DFT results

compound	symmetry	system	method	remark	harmonic mean of the directional hole effective masses [m0]
Mo4SeTe7	P3m1	uniaxial [1-100] strain of +1%	DFT (LDA)	doubtful: the gap is so narrow that the bands may be inverted	1.136
LN-type ZnTiO3	-	-	DFT (PBE)	-	2.020